DD-PBE0 run on peroxy linkage formed by self-trapped holes (charge state +2) in an amorphous oxide of In and Zn in the atomic ratio 1:5, localized within a few Å of a VBM O site, initial d(O–Zn) = 1.88, 2.01, 2.06, 2.09 Å (remark: a learned potential made the glass; not checked against measurements, and a related check on crystals missed; one site in one model) finished: charge-state transition level (0/+2) under the CBM = 1.46 eV, charge-state transition level (0/+2) referenced to the VBM = 1.23 eV
rev-vdW-DF2 run on NbSi2 (niobium disilicide) (space group P6422), (10-11)-oriented surface, outer planes as cut: Si/Si/Si/Si at depths of 0.0/0.6/0.7/1.3 Å (remark: not checked against measurements) finished: vacuum work function = 5.1 eV; vs lab value: NbSi2 (P6222): work function 4.2 eV
RPBE//r²SCAN+rVV10 run on adsorbate-free Si(001)-(2×1) strained biaxially by +1.5% in the surface plane, reaction Si2H6(g) → SiH3* + SiH3* (dissociative adsorption; the two halves go to the two atoms of one dimer) at whichever two nearby dimer atoms give the lowest path (bare Si and bare Si), surface cell area 2.44 nm² (remark: not checked against measurements) finished: E_ads before reaction (negative = bound) = 0.04 eV, reaction energy with the separated reactants as the zero of energy, to the product = -1.83 eV
HSE06 ΔSCF run on amorphous SiO2 on amorphous InGaZnO4, O atom (bonded to 2 Si at 1.67 to 1.68 Å and 1 In at 2.34 Å; 5.4 Å from the defect's centre; 2.9 Å into the amorphous SiO2 from the interface) at an O vacancy (charge +2; 1.3 Å into the amorphous InGaZnO4 from the interface) in a stack (remark: atoms' shifts narrowly missed their lab check; one small model of the interface; includes a wider rearrangement of the stack; atoms move off their sites; includes this model's interface dipole; not converged with the cell's size) finished: O 1s chemical shift from the average binding energy in the bulk-like region of the amorphous InGaZnO4 in the absence of the defect = 2.74 eV
r²SCAN run on 3C-silicon carbide (space group F-43m), Gd_Si, net charge -1 e finished: nearest-neighbor Gd–C distance (4 C atoms) = 2.22 Å, force constant k of the Gd–C stretch (4 nearest C atoms) = 12.8 eV/Å²
r²SCAN-D4//ωB97X-D3(BJ) run on reaction BH(CO)(g) + e⁻ → B(CO)(g) + H⁻(g) (remark: not checked against measurements) finished: 0 K thermochemical threshold energy = 3.53 eV
HSE06 run on an O vacancy near the interface of amorphous HfO2 on amorphous SiO2, 5.5 Å into the amorphous HfO2 from interface 1, total charge +1, reaction: H in the O vacancy → the vacancy + H on a nearby anion (remark: one path at one site in one model; the products have a lower arrangement; not checked against measurements) finished: activation energy for the reverse reaction, E_a,r = 0.12 eV, total-energy change from initial to final state = 2.73 eV
r²SCAN run on amorphous In-Ga mixed oxide with a molar In-to-Ga ratio of 1:5, Ga atom (with a share of the trapped electrons; neighbours O at 1.88, 1.94, 1.95 and 1.99 Å; nearest metal Ga at 2.81 Å; 2.07 Å from the defect) at an O vacancy holding one H (charge -1; as H on metal; the missing O was bonded to 1 In and 3 Ga; nearest metals Ga at 1.5 Å, Ga at 2.1 Å, Ga at 2.1 Å, In at 2.3 Å and In at 3.5 Å) (remark: such values missed their lab check; a learned potential made the glass; metals trap two of the electrons, and in HSE06 such forms are almost never as stable as charge +1) finished: NQCC C_Q for Ga-71 = -6.2 MHz, asymmetry η_Q of the quadrupole coupling tensor = 0.86
LAK on r²SCAN geometries run on low-density amorphous structure of InGaZnO4 at 5.24 grams per cubic centimetre, O atom (bonded to 1 In, 1 Ga and 1 Zn; 3.54 Å from the defect) at an O vacancy holding one H (charge -1; as H on metal; the missing O was bonded to 2 Ga and 1 Zn; nearest metals Ga at 2.0 Å, Ga at 2.2 Å, In at 2.6 Å, Zn at 2.6 Å and Ga at 3.3 Å) (remark: such values missed their lab check; a learned potential made the glass; it may ionize in a larger cell; metals trap two of the electrons, and in HSE06 such forms are almost never as stable as charge +1) finished: ¹⁷O NMR quadrupolar coupling parameter C_Q = 5.86 MHz
optB88-vdW//rev-vdW-DF2 run on Rh(CH2CHCH2)* dissociation to Rh(CH2CHCH)* + H* at the (211) surface of rhodium (remark: this method puts whole depositions too far uphill) finished: ΔE_r (each adsorbed species calculated separately) = 0.00 eV
CCSD(T)//ωB97X-D3(BJ) run on gas-phase dissociative electron attachment e⁻ + ZnMe(GeH3) → ZnMe + GeH3⁻ (remark: not checked against measurements) finished: 0 K thermochemical threshold energy = 1.37 eV
r²SCAN ΔSCF on r²SCAN+rVV10 geometries run on bare MgO(100), C atom (bonded to 3 H and O) of intact adsorbed MeOH, coverage 0.71 per nm² (remark: not checked against measurements) finished: BE(C 1s) − BE(1s of C bonded to 3 H and O in gaseous MeOH) = -1.13 eV, initial-state part of the C 1s shift (relative to C bonded to 3 H and O in gaseous MeOH) = 0.06 eV, final-state (screening) part of the C 1s shift (relative to C bonded to 3 H and O in gaseous MeOH) = -1.19 eV
r²SCAN+rVV10 run on P42/nmc-phase ZrO2 whose cation sites are 6.25% Ni and whose O sites are 3.12% vacant, the vacancies compensating the dopant, fully relaxed Zr30Ni2O62 supercell, one special quasi-random structure (remark: not checked against measurements) finished: bulk modulus (Voigt–Reuss–Hill average) = 168 GPa, G_H = 66 GPa
r²SCAN+rVV10 run on HfF4(100), ligand transfer F* + BBr3 → Br* + BFBr2, which hands Br to a top Hf atom (originally bonded to 6 F), 1.52 nm² cell (remark: this method missed its lab check on barriers; a lower path may exist) finished: activation energy E_a, referenced to the adsorbed state = 0.41 eV, TS energy relative to separated reactants = -0.32 eV, barrier for the reverse step, starting from the adsorbed products = 0.35 eV, overall activation barrier including product desorption (maximum energy increase from any state to a subsequent one) = 0.41 eV
r²SCAN-D4/SMD//B3LYP-D4 run on wet-etch step in which aqueous NH2O⁻ breaks the Si-O bond of the SiO2 cluster model Si(OSiH3)(OH)2-OSiH3, microsolvated by 3 extra waters, 1 mol/L etchant, associative route (remark: this method missed its lab check; the change with temperature is unreliable) finished: base-10 logarithm of the per-bond Eyring rate in s⁻¹ at 80 °C and an etchant concentration of 1 mol L⁻¹ = 3.6
ωB97X-D3(BJ) run on transition structure for W(OH)Cl5 formation by gas-phase addition of HCl to WOCl4, on the singlet potential energy surface finished: absolute value of the imaginary frequency = 1401 cm-1, sum of Hirshfeld charges on the atoms of the first reactant = -0.02 e
r²SCAN+rVV10 run on BPSG (Si28B6P4O75 model, Si:B:P = 14:3:2), one He atom, most favorable site in one cell, center to nearest glass atom 3.08 Å before insertion, shortest contact after insertion 3.08 Å for He–O, no thermal motion (remark: the glass is a bond-switching model) finished: atoms-in-molecules (AIM) charge on helium = -0.01 e, displacement of the most displaced atom of the amorphous host = 0.01 Å, deformation energy of the glass = 0.00 eV
r²SCAN+rVV10 run on FSG (SiOF) with 7 at.% F (modeled as Si36F8O68), reaction Si-O + NH3 → Si-NH2 + H-O of one molecule with one Si-O bond, precursor state, intact molecule beside a representative 1.62 Å bond in a 142° Si–O–Si bridge, target Si bound to 4 O, departing O to 2 Si (remark: the glass is a bond-switching model; other bonds change too) finished: Si···O separation of the attacked centre and the leaving atom = 1.62 Å, Si(attacked)–N(molecule) distance = 4.04 Å, separation between the incoming molecule's N and the transferred H = 1.02 Å, distance between the leaving O and the transferred H = 4.74 Å
HSE06 ΔSCF on r²SCAN+rVV10 geometries run on clean (110)-oriented GaAs surface, N atom (in C2H6N; bonded to 2 C, and to Ga of the surface) of the adsorbed product of the step SiMe3(NMe2) → SiMe3* + NMe2*, surface coverage 0.74 nm⁻² (remark: not checked against measurements; the product may have lower forms) finished: N 1s binding energy shift vs. N bound to 2 C and Si in gas-phase DMATMS = -1.73 eV
HSE06 on r²SCAN geometries run on amorphous In-Zn oxide (In:Zn = 1:3), O atom (bonded to 2 In and 2 Zn at 1.99 to 2.26 Å), defect-free, quenched sample 3 (remark: such values missed their lab check; a learned potential made the glass) finished: ¹⁷O NMR quadrupolar coupling parameter C_Q = 3.31 MHz
ωB97M-V/SMD//B3LYP-D4 run on first intermediate in the aqueous cleavage of the Ge-Ge bond of GeF3-GeH3 (a cluster model of germanium) by HF2⁻, 3 further explicit waters, etchant at 1 mol/L, associative path; at this point: adduct finished: WBI(Ge–Ge_leaving) = 0.91, q_IAO(central Ge) = 1.47 e, IAO partial charge of the leaving germanium atom = 0.30 e
B3LYP-D4/C-PCM run on intermediate in the aqueous cleavage of the In-N bond of [In(OH)3-NH2]⁻ (a cluster model of InN in an alkali) by H2O2 (keeping its O-O bond), 3 further explicit waters, etchant at 1 mol/L, a path on which the metal first binds the new group; at this point: with the bond whole and a new group other than water on the metal finished: r(In–N_leaving) = 2.296 Å
r²SCAN + Landauer transport run on interstitial F at the (011) twin boundary in C54 TiSi2, 0.88 solute atoms per nm², with a the shortest axis and c the longest (remark: this method missed its lab check on pure metals' clean boundaries; may not be converged) finished: solute contribution to the specific grain boundary resistance = 0.272 fΩ m², area-normalized resistance = 1.10 fΩ m², R̄ = 40.1 %, specific Landauer conductance (per unit area) = 0.3663 ×10¹⁵ S/m²
scalar-relativistic CCSD(T) run on Tc–Tl pair (neutral atoms, isolated), state: lowest found, energy reference: free atoms (remark: not checked against measurements; lacks spin-orbit coupling, which matters here) finished: interatomic potential at 1.1 Å = 184.9 eV, interatomic potential at 1.2 Å = 122.1 eV, interatomic potential at 1.3 Å = 81.51 eV, interatomic potential at 1.4 Å = 54.67 eV, interatomic potential at 1.5 Å = 36.79 eV, interatomic potential at 1.6 Å = 24.29 eV